Computed values

compound, system, theory, remark, ⁶⁷Zn quadrupolar coupling constant C_Q [MHz], asymmetry ηQ of the quadrupole coupling tensor
"InGaZnO₄ (amorphous, low density, 5.24 g/cm³)", "Zn atom (neighbours O at 1.90 and 2.03 Å; H at 1.57 and 1.91 Å; nearest metal Ga at 3.01 Å; 1.57 Å from the defect) at an O vacancy holding two H (charge 0; as two H on metals; the missing O was bonded to 1 In, 1 Ga and 1 Zn; nearest metals Ga at 1.7 Å, Zn at 1.8 Å, In at 2.7 Å, Zn at 2.8 Å and In at 3.5 Å)", HSE06 on r2SCAN geometries, "such values missed their lab check; a learned potential made the glass; the sign means little, as η is near 1", -33.5, 0.96